Simulation summary

SiCl3I on the Si-terminated (111) surface of CoSi2; detailed balance with unit sticking on optB88-vdW//rev-vdW-DF2 (remark: the same calculation in rev-vdW-DF2 missed its lab check on binding energies); log10 of the desorption rate constant in s⁻¹ (200 °C): 10.9; log10 of the desorption rate constant in s⁻¹ (300 °C): 11.8; log10 of the desorption rate constant in s⁻¹ (400 °C): 12.5